Calculated properties

| compound | system | functional | remark | quadrupole coupling C_Q of ⁶⁷Zn [MHz] |
|---|---|---|---|---|
| non-crystalline In-Zn oxide of metal composition In:Zn = 2:1 | Zn atom (bonded to 4 O; 3.16 Å from the defect) at interstitial H (charge -1; as H on metal; nearest metals In at 1.9 Å, In at 2.0 Å, Zn at 2.9 Å, In at 3.1 Å and In at 3.1 Å) | LAK on r2SCAN geometries | such values missed their lab check; a learned potential made the glass; usually not the lowest form at this charge | 28.2 |